DFT results

monoclinic Sr4MgAg (space group P21/m) by r2SCAN => density of electronic states at ε_F 0.82 per eV per atom
cubic YbMgNi4 (space group F-43m) by r2SCAN => density of electronic states at ε_F 1.29 per eV per atom